First-principles data

Q: What does LDA give for Ge substituting for Sn in Cu2ZnSnS4 [P-42c] (1 in 4) (remark: doubtful: it includes the strain energy of another functional's geometry)?
A: The substitution energy E_sub is 0.1 eV.

Task: estimate the PBEsol result for the (100) Pb4SnTe5 surface [I4/mmm, #139] (4.5 Å slab).
Answer: VBM depth below vacuum 4.5 eV

Task: estimate the HSE06 result for the Te_P defect in ordered InP0.4As0.6 [C2, #5] (1-in-6 replacement) (remark: doubtful: it includes the strain energy of another functional's geometry).
Answer: substitution energy E_sub 0.8 eV

Q: What does r2SCAN give for the Ta_Y defect in Y3AlO [Pm-3m, #221] (1-in-24 replacement) (remark: doubtful)?
A: The substitution energy E_sub is 2.4 eV.

Task: estimate the PBEsol result for the (11-20) FrLuS2 surface [P6_3/mmc, #194] (7.9 Å slab).
Answer: computed smallest valence-to-conduction band gap at the same k-point 2.304 eV

Task: estimate the MS-B86bl result for MgZr4N5 [I4/m, #87].
Answer: computed band-gap energy 0.0 eV

Task: estimate the PBEsol result for RbScPo2 [R-3m, #166] (remark: doubtful: it relaxed to a cell whose proportions differ from the given one's by over 8%).
Answer: K_0 28 GPa

Q: What does r2SCAN+D3(BJ)-ATM give for a neutral H interstitial in Be2La2O5 [C2/c] (36-atom cell)?
A: The total spin moment per cell is 1 μ_B and the largest local spin magnetic moment μ_spin is 0.162 μ_B.

Q: What does HSE06 give for the Cd_Te^0 defect (site 6 of 6) in ordered CdS0.125Se0.125Te0.75 [Cm, #8] (32-atom cell, chemical potentials of the pure elements) (remark: doubtful: it includes the strain energy of another functional's geometry)?
A: The E_f is 3.3 eV.

Task: estimate the r2SCAN result for ordered Na2.5Li0.5BiO4 [Cmmm, #65].
Answer: heat of formation -1.5 eV/atom

Q: What does r2SCAN give for the (110) YScRhPt surface [P4mm, #99] (9.4 Å slab)?
A: The γ_surf is 1.3 J/m^2.

Task: estimate the LAK result for the V_Sn^0 defect in MgTl2SnTe4 [I-42m, #121] (32-atom cell, chemical potentials of the pure elements) (remark: doubtful: it includes the strain energy of another functional's geometry).
Answer: E_f 2.6 eV